Calculated properties

When Ni₄Pt₂Pd₂Co (Imm2) is calculated with PET-OMat-S (machine-learned potential), the isotropic aggregate V_S is 2.405 km s⁻¹ and the θ_D^el is 340.6 K.

When LuGdO₃ (001) (Pnma) (slab thickness = 8.4 Å) is calculated with PBEsol, the ionization potential is 5.4 eV.

When BaSr2AlO (Pmmm) is calculated with r2SCAN, the density of states within about 0.4 eV of the Fermi energy is 0.665 states/eV per atom.

We ran r2SCAN on NiPd₂Sb₆ (11-20) (P-31m) (slab thickness = 13.2 Å) and found that its γ_surf is 0.7 J m⁻².

When Zn₂CuY₃Mg₃ (10-10) (P-62m) (slab thickness = 6.4 Å) is calculated with HSE06, the work function φ is 3.0 eV.

We ran HSE06 on a Cu atom occupying a Zn lattice site in InZnAuSc (F-43m) (substituted fraction x = 1/8) (remark: doubtful: it includes the strain energy of another functional's geometry) and found that its substitution energy E_sub is -0.3 eV.

We ran MACE-MPA-0 (machine-learned potential) on Ni₃Pt₃Fe₄Mn₂ (P4mm) and found that its elastic constant C44 is 115.6 GPa and its Hill-averaged Poisson ratio is 0.300.

When an As atom occupying an O lattice site (site 2 of 4) in titania(B) (C2/m) (substituted fraction x = 1/24) is calculated with PBEsol (remark: doubtful: the cell isn't fully relaxed), the total spin moment m_s of the cell is 1 Bohr magnetons and the largest local spin magnetic moment μ_spin is 0.190 Bohr magnetons.

We ran PBEsol on a neutral Hf vacancy (site 1 of 3) in Hf2TiN2O3 (Amm2) (48-atom cell, from the pure elements) (remark: doubtful: two programs disagree under PBEsol) and found that its formation energy is 13.2 eV.

When a thin (100)-oriented layer of Ni₄Co₄Mn (≈11-Å-thick layer with the outermost Ni substituted by Pd, indices in the ordered crystal's lattice basis) is calculated with HSE06, the density of states within about 0.2 eV of the Fermi energy is 0.207 states/eV per atom, the DOS spin polarization near E_F is 1.65 % and the largest local spin magnetic moment μ_spin is 4.042 Bohr magnetons.

We ran r2SCAN on a thin (0001)-oriented layer of RuV₂ (≈13-Å-thick layer, film plane {111} in the underlying cubic frame, outermost V exchanged for Nb) and found that its work function φ is 3.4 eV.

When Sn₂TaHf₂Se₁₀ (C2/m) is calculated with r2SCAN, the density of states within about 0.4 eV of the Fermi energy is 0.172 states/eV per atom.